First-principles data

Task: estimate the DFT (LDA) result for VFePtPd [I-4m2, #119] (remark: doubtful).
Answer: electronic density of states near the Fermi level (within about 0.2 eV) 0.999 states/eV per atom, mean magnitude of the group velocity on the Fermi surface 2.762 10⁵ m/s, spin polarisation near the Fermi level -48.85 % and largest on-site spin moment 2.046 Bohr magnetons